Calculations on ReFe18Ge17 [P-62m, hexagonal] with PBEsol+DMFT yield a largest local d moment surviving at long times in the paramagnet of 1.292 μ_B and a largest instantaneous d-shell magnetic moment of 2.062 μ_B.
Calculations on a Nb substitutional on Pb in galena (lead sulfide) [Fm-3m, cubic] (1 in 16) with PBEsol+DMFT yield a largest local d moment surviving at long times in the paramagnet of 2.830 μ_B and a largest instantaneous d-shell magnetic moment of 3.008 μ_B.